Computed values

formula	space group	case	functional	remark	result	experiment
Cd4OF6	P4_2/nmc	chlorine-for-fluorine substitution (site 1 of 2), substituted fraction x = 1/24	HLE16	-	calculated widest gap in the density of states around E_F 3.810 eV; calculated gap between the highest occupied and lowest unoccupied levels 3.810 eV	-
trirutile Li2TiF6	-	oxygen-for-fluorine substitution (site 1 of 2), x_O = 8.33%	HSE06	-	calculated widest gap in the density of states around E_F 3.366 eV; calculated gap between the highest occupied and lowest unoccupied levels 3.366 eV; total magnetization of the cell 1 μ_B; largest local magnetic moment (spin contribution) 0.754 μ_B	-
ZnSiSb2	I-42d	phosphorus-for-antimony substitution, substituted fraction x = 1/32	Hartree-Fock	-	calculated widest gap in the density of states around E_F 6.241 eV; calculated gap between the highest occupied and lowest unoccupied levels 6.241 eV	-
Hg2NiTeO6	R-3	neutral vacancy on the oxygen sublattice, supercell of 40 atoms	B3LYP	not the ground state	calculated widest gap in the density of states around E_F 1.583 eV; calculated gap between the highest occupied and lowest unoccupied levels 1.583 eV; total magnetization of the cell 8 μ_B; largest local magnetic moment (spin contribution) 1.738 μ_B	-
Li4H4Zn4C4SeO15	Cm	-	TM	-	calculated widest gap in the density of states around E_F 2.978 eV; calculated gap between the highest occupied and lowest unoccupied levels 2.978 eV	-
InHS	P-1	antimony-for-sulfur substitution, substituted fraction x = 1/8	optB88-vdW	-	calculated widest gap in the density of states around E_F 0.908 eV; calculated gap between the highest occupied and lowest unoccupied levels 0.000 eV	-
InGa2P3	R3	neutral phosphorus on the gallium site (site 1 of 2), supercell of 24 atoms	EV93	-	calculated widest gap in the density of states around E_F 0.601 eV; calculated gap between the highest occupied and lowest unoccupied levels 0.241 eV	-
1T-TiS2	-	chromium-for-titanium substitution, substituted fraction x = 1/9	HSE06	doubtful: the moment doesn't fit the electron count, so bands are partly filled on this k-mesh	calculated widest gap in the density of states around E_F 0.585 eV; calculated gap between the highest occupied and lowest unoccupied levels 0.000 eV; total magnetization of the cell 2.75 μ_B; largest local magnetic moment (spin contribution) 2.933 μ_B	undoped TiS2 (C6, P-3m1): optical gap 0.7 eV (298 K, Ti1+xS2, x near 0)